First-principles data

r²SCAN gives Pt15AlSn4 in P4/mmm, no. 123 a states at the Fermi level of 0.31 per eV per atom.
r2SCAN shifted to the HSE06 gap+SOC gives RbPbYCl6 in P-31c, no. 163 a refractive index at 589 nm (across c) of 1.81 and a refractive index at 589 nm (along c) of 1.75.
r2SCAN+rVV10 predicts that Re2OBr8 in P-1, no. 2 has a sizes of spin moments (with spin-orbit coupling, Re) of 0.56 μB.
r²SCAN gives ordered Hf2.5Zr0.5C2 in C2/m, no. 12 (remark: metallic, and in good metals electrons carry most of the heat) an electronic thermal conductivity by Wiedemann Franz at 300 K of 8.5 W/(m K), a bulk over shear modulus of 1.79, a longitudinal sound speed of 5.21 km/s, a transverse sound speed of 2.95 km/s, a mean sound speed of 3.28 km/s, a Debye temperature of 396 K and a minimum lattice thermal conductivity of 1.0 W/(m K).
r2SCAN+rVV10 gives Ce2SiCl2 in R-3m a formation energy of -1.78 eV per atom.
r2SCAN+rVV10 predicts that AcOI in P4/nmm, no. 129 has an electrons per atom (filled shells, Ac 6d) of 1.3, a band centre from the valence band top (filled shells, Ac 6d) of -2.15 eV, an electrons per atom (filled shells, Ac 5f) of 0.5, a band centre from the valence band top (filled shells, Ac 5f) of -1.59 eV, an electrons per atom (filled shells, O 2p) of 4.6 and a band centre from the valence band top (filled shells, O 2p) of -1.77 eV.
r²SCAN predicts that Pd8Pt2Ge in C2/m, no. 12 has a volume of 14.9 Å³ per atom.
r2SCAN+rVV10 predicts that CaB2Se6 in Cmce has an energy above hull of 55 meV/atom, a cohesive energy of 4.03 eV/atom and a density of 4.22 g/cm³.
r2SCAN+U shifted to the HSE06 gap predicts that K2SrV3F12 in C2/m, no. 12 has a refractive index at long wavelengths of 1.96, an electronic permittivity of 3.83, a refractive index at 589 nm of 1.27, a birefringence at long wavelengths of 0.967, a birefringence at 589 nm of 0.522 and an onset of direct absorption at 1 per μm of 0.94 eV.
r2SCAN+rVV10 predicts that C16H12CuN4O4 in C2/c has a site moments (Cu) of 0.67 μB.
r²SCAN predicts that Ca8Rh2Pt in Cm has a nearest neighbours (Ca–Rh) of 2.82 Å and a nearest neighbours (Ca–Pt) of 2.97 Å.
r²SCAN gives MgGa3 in Pm-3m, no. 221 an electrons per atom (filled shells, Ga 4s) of 1.3, a band centre from the Fermi level (filled shells, Ga 4s) of -5.71 eV, an electrons per atom (filled shells, Ga 4p) of 2.2 and a band centre from the Fermi level (filled shells, Ga 4p) of -3.97 eV.